MoPt2Cu (P4/mmm) / r2SCAN (remark: metallic, and in good metals electrons carry most of the heat) / bulk modulus divided by modulus of rigidity: 2.13 / longitudinal wave speed c_L: 4.99 km/s / transverse sound velocity: 2.68 km/s / Debye velocity: 3.00 km/s / Debye characteristic temperature: 368 K / lower limit of lattice thermal conductivity: 0.98 W/(m K)
AsOF (Cc) / r²SCAN+rVV10 / bulk modulus divided by modulus of rigidity: 1.91 / longitudinal wave speed c_L: 2.73 km/s / transverse sound velocity: 1.52 km/s / Debye velocity: 1.69 km/s / Debye characteristic temperature: 200 K / lower limit of lattice thermal conductivity: 0.51 W/(m K)
AuCu2Mg (Pmmn, #59) / r2SCAN (remark: metallic, and in good metals electrons carry most of the heat) / bulk modulus divided by modulus of rigidity: 3.36 / longitudinal wave speed c_L: 4.02 km/s / transverse sound velocity: 1.86 km/s / Debye velocity: 2.09 km/s / Debye characteristic temperature: 256 K / lower limit of lattice thermal conductivity: 0.73 W/(m K)
AuPt3 (R-3m, #166) / r2SCAN (remark: metallic, and in good metals electrons carry most of the heat) / bulk modulus divided by modulus of rigidity: 4.88 / longitudinal wave speed c_L: 3.84 km/s / transverse sound velocity: 1.54 km/s / Debye velocity: 1.74 km/s / Debye characteristic temperature: 207 K / lower limit of lattice thermal conductivity: 0.61 W/(m K)